- BaIrAuSb2 (P4/nmm), 121Sb Mössbauer spectrum: r2SCAN+rVV10 average Mössbauer isomer shift (IS) referenced to InSb 0.96 mm/s
- CeAgSb2 (P4/nmm), Mössbauer hyperfine parameters of 121Sb: r2SCAN+rVV10 average Mössbauer isomer shift (IS) referenced to InSb -0.04 mm/s
- HfZrCSb (P-6m2), 121Sb Mössbauer spectrum: r²SCAN average Mössbauer isomer shift (IS) referenced to InSb 0.46 mm/s
- AuSb3S (P2_1/m), Mössbauer hyperfine parameters of 121Sb: r2SCAN+rVV10 average Mössbauer isomer shift (IS) referenced to InSb -3.17 mm/s
- La2MgRh4Sb3 (P-4m2), Mössbauer hyperfine parameters of 121Sb: r²SCAN average Mössbauer isomer shift (IS) referenced to InSb 2.25 mm/s
- Ba2MgAu4Sb3 (P-4m2), Mössbauer hyperfine parameters of 121Sb: r2SCAN+rVV10 average Mössbauer isomer shift (IS) referenced to InSb 0.41 mm/s
- Sr2SnSb4 (P-4m2), Mössbauer hyperfine parameters of 121Sb: r2SCAN+rVV10 average Mössbauer isomer shift (IS) referenced to InSb -0.69 mm/s
- PrCoSb2 (P4/nmm), Mössbauer hyperfine parameters of 121Sb: r²SCAN average Mössbauer isomer shift (IS) referenced to InSb 0.16 mm/s
- ordered K0.5Na1.5AuSb (Pm), Mössbauer hyperfine parameters of 121Sb: r2SCAN+rVV10 average Mössbauer isomer shift (IS) referenced to InSb 0.87 mm/s
- CaCo6Sb4 (P-6m2), Mössbauer hyperfine parameters of 121Sb: r²SCAN average Mössbauer isomer shift (IS) referenced to InSb 1.97 mm/s
- CeAuSb2 (P4/nmm), Mössbauer hyperfine parameters of 121Sb: r2SCAN+rVV10 average Mössbauer isomer shift (IS) referenced to InSb -0.43 mm/s
- Pt12AgSb3 (P4/mmm), Mössbauer hyperfine parameters of 121Sb: r²SCAN average Mössbauer isomer shift (IS) referenced to InSb 0.65 mm/s
- Y5HfSb6 (C2/m), 121Sb Mössbauer spectrum: r2SCAN+rVV10 average Mössbauer isomer shift (IS) referenced to InSb 1.56 mm/s
- La2Ni3AuSb4 (P-4m2), 121Sb Mössbauer spectrum: r²SCAN average Mössbauer isomer shift (IS) referenced to InSb 1.06 mm/s
- TlSbSe2 (P21/m), 121Sb Mössbauer spectrum: r2SCAN+rVV10 average Mössbauer isomer shift (IS) referenced to InSb -5.79 mm/s
- Sb3O4F (P2/c), Mössbauer hyperfine parameters of 121Sb: r²SCAN average Mössbauer isomer shift (IS) referenced to InSb -4.28 mm/s